Computed values

When LaSbO [C2/m] is calculated with r2SCAN, the antimony 5p occupation number per atom is 3.4, the Sb 5p-band center vs. E<sub>F</sub> (occupied states) is -3.06 eV, the oxygen 2p occupation number per atom is 4.7 and the O 2p-band center vs. E<sub>F</sub> (occupied states) is -4.98 eV.